DFT results

Calculations on Li2HfCl6 [R-3] (-3% uniaxial strain along [11-20]) with HSE06+D3 (remark: without LO-TO splitting) yield an ω_max(Γ) of 342 cm^-1.
Calculations on ordered AgBr0.2I0.8 [I4/mmm] ((110) in-plane biaxial strain of +2%) with DFT (r2SCAN) (remark: without LO-TO splitting) yield an ω_max(Γ) of 110 cm^-1.
With DFT (r2SCAN), we obtain for AlBN2 [Pmn21] (remark: without LO-TO splitting) an ω_max(Γ) of 997 cm^-1.
With rVV10, we obtain for 2H-Te2W [P6_3/mmc] (-0.8% axial strain in the [0001] direction) (remark: without LO-TO splitting) an ω_max(Γ) of 231 cm^-1.
Calculations on Cd2Hg2MgSe5 [Imm2] with PET-OMAD-S (machine-learned potential) (remark: without LO-TO splitting) yield an ω_max(Γ) of 286 cm^-1.
Calculations on TaNb2Sb3 [Imm2] (at 6 GPa) with DFT (r2SCAN) (remark: without LO-TO splitting) yield an ω_max(Γ) of 254 cm^-1.
With SevenNet-0 (machine-learned potential), we obtain for AgGaSnO4 [I-4] (remark: without LO-TO splitting) an ω_max(Γ) of 707 cm^-1.
With DFT-PBEsol, we obtain for CaZn2As2 [P-3m1] (-3% biaxial strain in the (0001) plane) (remark: without LO-TO splitting) an ω_max(Γ) of 227 cm^-1.
Calculations on ordered In0.25Al0.75As [Pmm2] (at the lattice parameters of InAl3P4) with DFT-PBEsol (remark: without LO-TO splitting) yield an ω_max(Γ) of 416 cm^-1.
With DFT (r2SCAN), we obtain for B33 NiTi [Cmcm] ((001) in-plane biaxial strain of -1%) (remark: without LO-TO splitting) an ω_max(Γ) of 261 cm^-1.
Calculations on AsInS4Zn [Imma] with DFT-PBEsol (remark: without LO-TO splitting) yield an ω_max(Γ) of 351 cm^-1.
Calculations on ordered Mo0.25W0.75 [Immm] ((010) in-plane biaxial strain of -2%) with hybrid DFT (HSE06) (remark: without LO-TO splitting) yield an ω_max(Γ) of 283 cm^-1.